DFT results

aluminum nitride, (10-10) plane strained biaxially by -3.6% / DFT (PBEsol) / strain energy per atom: 34.64 meV per atom / average in-plane stress (tensile positive): -14.90 GPa
indium(III) nitride, +3% [1-100] uniaxial strain, lateral dimensions fixed / PBEsol+D3 / strain energy per atom: 8.374 meV per atom / uniaxial stress (tension positive): 5.631 GPa
Ga3 Se2 Te1 [Cm], +1% biaxial strain in (001), no Poisson relaxation / r²SCAN+D3(BJ) / strain energy per atom: 1.140 meV per atom / average in-plane stress (tensile positive): 0.665 GPa
Ge1 O6 Si1 Sn1 [P312], (0001) plane strained biaxially by -1.5% / r2SCAN meta-GGA / strain energy per atom: 7.367 meV per atom / average in-plane stress (tensile positive): -8.349 GPa
Ge5Si3 [Cm], +1% biaxial strain in the (010) plane / DFT-LDA / strain energy per atom: 2.379 meV per atom / average in-plane stress (tensile positive): 1.798 GPa
antifluorite lithium telluride, -1.5% biaxial strain in (001), no Poisson relaxation / PBEsol+D3(BJ) / strain energy per atom: 2.289 meV per atom / average in-plane stress (tensile positive): -1.166 GPa
Ca1 O3 Sr2 [P-3m1], +1% biaxial strain in (0001), no Poisson relaxation / r2SCAN meta-GGA / strain energy per atom: 2.056 meV per atom / average in-plane stress (tensile positive): 2.294 GPa
SrCaZrPbO6 [R3], +1.6% uniaxial strain along [1-100] / DFT (PBEsol) / strain energy per atom: 1.893 meV per atom / uniaxial stress (tension positive): 2.730 GPa